Computed values

Compound; Case; Method; Remark; Result
ferroelectric o-phase (Pca21) Hf0.5Zr0.5O2 (001) layer between two grounded V-terminated VN (111) contacts; 8 cation planes thick, ordered alloy, rock-salt VN strained to fit the film, abrupt single-domain model, polarization counted from cubic fluorite, planes counted from the interface that the polarization points away from; r²SCAN+rVV10; not checked against measurements; "mean cation Bader charge in cation plane 7 2.66 e; mean cation Bader charge in cation plane 8 2.16 e"
short-circuited Mo(110)/Hf0.5Zr0.5O2(001)/Mo(110) capacitor with a polar Pca2_1 film; 8 cation planes thick, ordered alloy, bcc Mo strained to fit the film, abrupt single-domain model, polarization counted from cubic fluorite, with Ti in place of all the outermost cations at its top interface, polarized away from the top interface, planes counted from the interface that the polarization points away from; r²SCAN+rVV10; not checked against measurements; "mean cation Bader charge in cation plane 7 2.66 e; mean cation Bader charge in cation plane 8 2.26 e"
a shorted capacitor of tetragonal (P4mm) BaTiO3 (001) between RuO2-ended SrRuO3(001) electrodes; 17 cation planes thick, ending in BaO, cubic perovskite SrRuO3 strained to fit the film, abrupt single-domain model, with Pb in place of all the outermost cations at its top interface, polarized away from the top interface, planes counted from the interface that the polarization points away from; r²SCAN+rVV10; not checked against measurements; "mean cation Bader charge in cation plane 7 1.56 e; mean cation Bader charge in cation plane 8 2.30 e; mean cation Bader charge in cation plane 9 1.56 e; mean cation Bader charge in cation plane 10 2.30 e; mean cation Bader charge in cation plane 11 1.56 e; mean cation Bader charge in cation plane 12 2.30 e"
a shorted capacitor of wurtzite AlN (0001) between MoO2-ended SrMoO3(001) electrodes; 8 cation planes thick, cubic perovskite SrMoO3 strained to fit the film, single domain, planes counted from the interface that the polarization points away from; r²SCAN+rVV10; "not checked against measurements; an electrode reconstructed; an interface reacted"; "mean cation Bader charge in cation plane 7 2.39 e; mean cation Bader charge in cation plane 8 2.37 e"
ferroelectric o-phase (Pca21) Hf0.5Zr0.5O2 (001) layer between two grounded Ti-terminated TiN (111) contacts; 8 cation planes thick, ordered alloy, rock-salt TiN strained to fit the film, abrupt single-domain model, polarization counted from cubic fluorite, planes counted from the interface that the polarization points away from; r²SCAN+rVV10; "not checked against measurements; the film became distorted at an interface"; "mean cation Bader charge in cation plane 7 2.54 e; mean cation Bader charge in cation plane 8 1.96 e"